Simulation summary

[r²SCAN] Mg4ZnSe5 [R3m]: calculated VBM–CBM gap = 2.5 eV